SbAsS2F2 [Pmn21, No. 31] / rVV10 / volume per atom: 18.2 Å^3/atom